Calculated properties

Hg₂LiCl₅ [P1, no. 1]; r²SCAN + SOC; VB spin splitting: 3 meV; coefficient α of the SOC-induced valence-band spin splitting: 0.05 eV Å; conduction-electron spin splitting: 0.00 meV
YI₂F [Immm, no. 71]; r²SCAN+rVV10; electron mass parallel to the a-axis: 0.29 m₀; conduction-band effective mass along c: 1.8 m₀; conduction-band effective mass along b: 3.2 m₀
EuCO2Cl [C2/m]; r2SCAN; Js: 1.05 T
Zr₂BiSe₆ [C2/m, no. 12]; r²SCAN+rVV10; ⟨q_Bader⟩(Bi): 1.13 e; ⟨q_Bader⟩(Zr): 2.03 e; ⟨q_Bader⟩(Se): -0.86 e
Sn₄Mn₄La₃ [Immm, no. 71]; r2SCAN (remark: metallic, and in good metals electrons carry most of the heat); K/μ: 1.47; longitudinal sound velocity: 4.31 km/s; vt: 2.57 km/s; vm: 2.84 km/s; Debye temperature (ΘD): 290 K; κ_min: 0.62 W m⁻¹ K⁻¹
V₃SbP₆O₂₄ [P1, no. 1]; r²SCAN shifted to the HSE06 gap; E_onset (direct absorption, α = 10/μm): 1.85 eV; ideal solar cell efficiency for a 0.5 μm thick absorber with direct absorption only: 20.6 %
WFeMg₂O₆ [P2₁/c, no. 14]; r²SCAN+U; slope of Eg versus pressure: -40.1 meV/GPa; calculated volume deformation potential of the band gap aV: 5.60 eV; calculated V(∂Eg^dir/∂V): 5.57 eV; logarithmic volume derivative of the magnetic moment: 0.03; bulk modulus: 139 GPa
C₁₀H₉ClN₄OS [P-1, no. 2]; r²SCAN+rVV10; distance between the nearest carbon and chlorine atoms: 1.74 angstrom
Ni₂HfB₄ [Immm, no. 71]; r2SCAN; intensity reflection coefficient at 450 nm: 42 %; intensity reflection coefficient at 550 nm: 49 %; intensity reflection coefficient at 633 nm: 54 %; intensity reflection coefficient at 650 nm: 55 %
Cu₃TlS₃ [Pm-3n, no. 223]; r2SCAN; g(EF): 0.64 per eV per atom
CePdIn5 [P4/mmm]; r2SCAN; g(EF): 0.54 per eV per atom
BiNi₂Ho₅ [I4/mcm, no. 140]; r2SCAN; compression modulus: 65 GPa